Computed values

| Compound | Space group | Method | Result |
|---|---|---|---|
| Mo2Rh3Ir3 | Amm2, no. 38 | r²SCAN | electronic DOS at the Fermi energy 0.67 per eV per atom |
| Ti6Ir7Ga16 | Fm-3m, no. 225 | r²SCAN | Ti 3d PDOS per atom integrated over occupied states 2.9; DOS-weighted average of E − E_F over occupied Ti 3d states -1.40 eV; Ir 5d PDOS per atom integrated over occupied states 8.1; DOS-weighted average of E − E_F over occupied Ir 5d states -3.10 eV; Ga 4s PDOS per atom integrated over occupied states 1.0; DOS-weighted average of E − E_F over occupied Ga 4s states -7.38 eV |